We ran r2SCAN meta-GGA on NdPt₂Si₂ (space group I4/mmm, No. 139) (remark: doubtful: the cell isn't fully relaxed) and found that its formation energy is -1.0 eV/atom. When matlockite-type BaFI (space group P4/nmm, No. 129) is calculated with DFT (PBEsol), the formation energy is -3.0 eV/atom. When Sc₂Hf₄AsP (space group Amm2, No. 38) (superlattice with 1/1 periodicity) is calculated with MS0 (remark: doubtful: it includes the strain energy of another functional's geometry), the formation energy is -0.7 eV/atom. We ran mBEEF on YSiGe (space group P6/mmm, No. 191) (superlattice with 1/1 periodicity) (remark: doubtful: it includes the strain energy of another functional's geometry) and found that its formation energy is -0.5 eV/atom. We ran PET-OMAD-S+D3(BJ) (machine-learned potential) on CsK₂Au₃As₂ (space group R-3m, No. 166) and found that its formation energy is -0.4 eV/atom. When TiAg3 (space group Pmmn) is calculated with DFT (PBEsol), the formation energy is 0.0 eV/atom. When In₄P₂AsSb (space group I-4, No. 82) is calculated with SevenNet-0 (machine-learned potential), the formation energy is -0.2 eV/atom. We ran PET-OMat-S (machine-learned potential) on Mn₂FeIr₂CoGa₂ (space group P-4m2, No. 115) and found that its formation energy is -0.3 eV/atom. We ran DFT (PBEsol) on Sr₂Y₂O₄IBr (space group P4mm, No. 99) (superlattice with 1/1 periodicity) and found that its formation energy is -2.9 eV/atom. When Y3PAs2 (space group I4/mmm) is calculated with r2SCAN meta-GGA, the formation energy is -1.9 eV/atom. When Hf₂ZrTiSi₄ (space group Pm, No. 6) is calculated with SevenNet-0 (machine-learned potential), the formation energy is -0.8 eV/atom. We ran OFR2 on PtPdNiGa (space group Pmmm, No. 47) (remark: doubtful: it includes the strain energy of another functional's geometry) and found that its formation energy is -0.4 eV/atom. When ZrNbC (space group P-3m1, No. 164) (superlattice with 4/4 periodicity) is calculated with DFT (PBEsol), the formation energy is -0.6 eV/atom. We ran HSE06 hybrid DFT on Pb₅SnSe₆ (space group P4/mmm, No. 123) and found that its formation energy is -0.6 eV/atom. We ran DFT (PBEsol) on VRu₃ (space group Pm-3m, No. 221) and found that its formation energy is -0.1 eV/atom. When VZnAlGa (space group I-4m2) (1 + 1 superlattice) is calculated with r2SCAN meta-GGA, the formation energy is -0.2 eV/atom.